Simulation summary

At the r2SCAN+rVV10 level, Fr2CdSnPo4 (Fddd) shows a calculated direct gap E_g^dir of 0.83 eV.
According to r2SCAN+U, NiCoF6 (R-3) has a min(E_non-FM) − E_FM of 13 meV per magnetic atom.
At the r2SCAN+rVV10 level, orthorhombic Cr2Mn2TlO8 (Cmcm) shows a density ρ of 4.84 g/cm³, a cohesion energy of 5.04 eV per atom and a total DOS at the Fermi energy of 0.125 per eV per atom.
According to r²SCAN, cubic AuRbF3 (Pm-3m) has an E_form of -1.8 eV per atom.
At the r2SCAN+U level, Cs2CoO3 (Cmce) shows a net magnetic moment μ of 0.0 μ_B/atom.
At the GGA-PBEsol level, monoclinic RePb2O5 (C2/m) shows a calculated direct gap E_g^dir of 1.12 eV.
According to r2SCAN+U, trigonal Cr3CsO8 (P-3m1) has a net magnetic moment μ of 0.0 μ_B/atom.
According to RPBE, tetragonal TlPb2CmTe4 (I4/mmm) (compare: mixture) has a volume V from the Hammer–Hansen–Nørskov functional (RPBE) of 37.06 Å³ per atom, a RPBE enthalpy of formation ΔH_f at 0 K of -0.670 eV per atom and a largest magnetic moment on any atom in GGA-RPBE of 6.74 μB.